Calculated properties

β-carborundum, +2% uniaxial deformation along [110] by WC => orientationally averaged effective hole mass (harmonic average) 0.492 m₀ [observed: unstrained SiC (3C, F-43m): hole mass = 0.45 m_e]
NaCl (common salt) by PBE+D3(BJ) => orientationally averaged effective hole mass (harmonic average) 1.287 m₀
MgZn2Se2Te (P3m1) by mBJ => orientationally averaged effective hole mass (harmonic average) 0.380 m₀
ScBr3 (scandium(III) bromide) (Pm-3m) by GGA-PBE (remark: doubtful) => orientationally averaged effective hole mass (harmonic average) 1.355 m₀
AlAs (aluminium arsenide), +1% strain along the [001] axis, no transverse cell relaxation by GGA-PBEsol => orientationally averaged effective hole mass (harmonic average) 0.224 m₀, E_strained − E_unstrained 0.742 meV/atom, uniaxial stress σ (positive in tension) 1.073 GPa
AlBAs2 (P-4m2) by PBE+D3(BJ) => orientationally averaged effective hole mass (harmonic average) 0.222 m₀
Li2O (Fm-3m), at 5 GPa by GLLB-SC => orientationally averaged effective hole mass (harmonic average) 1.655 m₀
c-boron monoarsenide, -3% biaxial strain parallel to (001) by GFN1-xTB (tight binding) => orientationally averaged effective hole mass (harmonic average) 0.199 m₀, E_strained − E_unstrained 25.53 meV/atom, mean in-plane normal stress in the tension-positive convention -10.98 GPa
CaWO4 (calcium wolframate) (I41/amd) by GGA-PBE => orientationally averaged effective hole mass (harmonic average) 6.007 m₀
cubic perovskite caesium cadmium fluoride, +2% biaxial strain parallel to (001) by LDA (remark: doubtful) => orientationally averaged effective hole mass (harmonic average) 0.945 m₀
c-boron nitride, pressure: 2 GPa by LDA => orientationally averaged effective hole mass (harmonic average) 0.523 m₀
β-cristobalite silicon(IV) oxide (I-42d) by GGA-PBEsol => orientationally averaged effective hole mass (harmonic average) 3.140 m₀
Li8SeO3 (Pm-3m) by r²SCAN (remark: doubtful) => orientationally averaged effective hole mass (harmonic average) 0.961 m₀
nitratine (NaNO3) (R-3c), at 7.5 GPa by LDA (remark: doubtful) => orientationally averaged effective hole mass (harmonic average) 5.634 m₀
ordered Mg0.5Hg0.5S (P-4m2), -3% strain along the [001] axis, no transverse cell relaxation by revPBE => orientationally averaged effective hole mass (harmonic average) 0.401 m₀
wurtzite cadmium(II) selenide (P63mc), pressure: 2 GPa by LDA => orientationally averaged effective hole mass (harmonic average) 0.143 m₀ [observed: CdSe (P63mc) at ambient pressure: hole mass = 0.6 m_e]